Computed values

PdAg3 (space group P63/mmc) | r2SCAN | volume 16.6 Å³ per atom
Ca₂Zn₄Al₃Ga (space group No. 21) | PBEsol | D(E) averaged from about 0.4 eV below to about 0.4 eV above EF 0.349 states/eV per atom | highest zone-center phonon frequency of the computed cell 299.1 cm-1 | mixing enthalpy with respect to I4/mmm CaZn₂Al₂ and I4/mmm CaZn₂Ga₂ -1.203 meV/atom